compound	space group	case	functional	remark	substitution energy E_sub [eV]
tetragonal RuAl3	P42/mnm	substitutional In impurity at the Al site (In_Al) (9-fold site), 1 of 24 replaced	PET-OMat-S (machine-learned potential)	-	0.75
monoclinic ordered Mg0.125Cd0.125Zn0.75O	Pm	substitutional S impurity at the O site (S_O) (site 5 of 8), 1 of 16 replaced	r²SCAN+D3(BJ)	-	1.73
trigonal Ti3TaC2As2	P3m1	substitutional B impurity at the C site (B_C) (next to 6 Ti), 1 of 8 replaced	DFT-r2SCAN	-	0.95
orthorhombic Y2Pd3RhGe4	C222	substitutional In impurity at the Pd site (In_Pd) (4-fold site), 1 of 9 replaced	r²SCAN-L	doubtful: it includes the strain energy of another functional's geometry	1.45